We ran r²SCAN on orthorhombic Gd₃YV₄O₁₆ (C222, no. 21) and found that its Λ50 at 300 K (phonon BTE, r2SCAN) is 38.0 nm, its proportion of heat-carrying phonon scattering due to four-phonon interactions in an r2SCAN BTE calculation at 300 K is 6.0 % and its relative increase in r²SCAN κ_lat at T = 300 K on removing phonon-isotope scattering is 0.31 %.
When Hg3ZnTe4 (I-42m) is calculated with r2SCAN+rVV10, the Λ50 at 300 K (phonon BTE, r2SCAN) is 24.0 nm and the proportion of heat-carrying phonon scattering due to four-phonon interactions in an r2SCAN BTE calculation at 300 K is 39.3 %.
We ran r2SCAN+rVV10 on monoclinic PbCu₂CdTe₃Se (Cm, no. 8) and found that its Λ50 at 300 K (phonon BTE, r2SCAN) is 66.4 nm and its 4ph share of heat-carrying phonon scattering at T = 300 K in vdW-corrected r2SCAN is 16.2 %.
We ran r²SCAN on CaMn2Bi2 (P-3m1) and found that its Λ50 at 300 K (phonon BTE, r2SCAN) is 32.3 nm and its proportion of heat-carrying phonon scattering due to four-phonon interactions in an r2SCAN BTE calculation at 300 K is 17.4 %.
We ran r²SCAN on orthorhombic HfAsTe (Immm, no. 71) and found that its Λ50 at 300 K (phonon BTE, r2SCAN) is 37.2 nm and its proportion of heat-carrying phonon scattering due to four-phonon interactions in an r2SCAN BTE calculation at 300 K is 7.0 %.
We ran r²SCAN on Y2CTe (P63/mmc) and found that its Λ50 at 300 K (phonon BTE, r2SCAN) is 16.2 nm and its proportion of heat-carrying phonon scattering due to four-phonon interactions in an r2SCAN BTE calculation at 300 K is 6.6 %.
When triclinic Y₂CuGe₄O₁₂ (P1̄, no. 2) is calculated with r²SCAN, the Λ50 at 300 K (phonon BTE, r2SCAN) is 23.9 nm and the proportion of heat-carrying phonon scattering due to four-phonon interactions in an r2SCAN BTE calculation at 300 K is 15.0 %.
We ran r2SCAN+rVV10 on monoclinic CrAsSe₃ (C2/m, no. 12) and found that its Λ50 at 300 K (phonon BTE, r2SCAN) is 49.6 nm and its proportion of heat-carrying phonon scattering due to four-phonon interactions in an r2SCAN BTE calculation at 300 K is 4.2 %.
When monoclinic CdSb₂S₄ (C2/m, no. 12) is calculated with r2SCAN+rVV10, the Λ50 at 300 K (phonon BTE, r2SCAN) is 21.0 nm and the proportion of heat-carrying phonon scattering due to four-phonon interactions in an r2SCAN BTE calculation at 300 K is 6.7 %.
We ran r²SCAN on orthorhombic Y₂GaTe (Cmcm, no. 63) and found that its Λ50 at 300 K (phonon BTE, r2SCAN) is 23.3 nm and its proportion of heat-carrying phonon scattering due to four-phonon interactions in an r2SCAN BTE calculation at 300 K is 13.1 %.
We ran r²SCAN on NdMoO4 (C2/c) and found that its Λ50 at 300 K (phonon BTE, r2SCAN) is 21.6 nm and its proportion of heat-carrying phonon scattering due to four-phonon interactions in an r2SCAN BTE calculation at 300 K is 8.2 %.
When rhombohedral Mg₂AlCr₃S₈ (R3̄m, no. 166) is calculated with r²SCAN, the Λ50 at 300 K (phonon BTE, r2SCAN) is 140.7 nm, the proportion of heat-carrying phonon scattering due to four-phonon interactions in an r2SCAN BTE calculation at 300 K is 4.0 % and the relative increase in r²SCAN κ_lat at T = 300 K on removing phonon-isotope scattering is 1.62 %.
When tetragonal In₂SnTe (I4̄2d, no. 122) is calculated with r²SCAN, the Λ50 at 300 K (phonon BTE, r2SCAN) is 90.6 nm and the proportion of heat-carrying phonon scattering due to four-phonon interactions in an r2SCAN BTE calculation at 300 K is 19.7 %.
We ran r²SCAN on Sc3AsTe3 (P21/m) and found that its Λ50 at 300 K (phonon BTE, r2SCAN) is 40.7 nm and its proportion of heat-carrying phonon scattering due to four-phonon interactions in an r2SCAN BTE calculation at 300 K is 5.1 %.
We ran r2SCAN+rVV10 on ErGeH (Cmcm) and found that its Λ50 at 300 K (phonon BTE, r2SCAN) is 27.6 nm and its proportion of heat-carrying phonon scattering due to four-phonon interactions in an r2SCAN BTE calculation at 300 K is 5.6 %.
When rhombohedral Bi₂Sb₂Te₃Se₃ (R3m, no. 160) is calculated with r2SCAN+rVV10, the Λ50 at 300 K (phonon BTE, r2SCAN) is 26.2 nm, the average lattice thermal conductivity κL at 300 K without isotope scattering (Boltzmann transport equation, r2SCAN) is 1.45 W m⁻¹ K⁻¹ and the proportion of heat-carrying phonon scattering due to four-phonon interactions in an r2SCAN BTE calculation at 300 K is 6.6 %.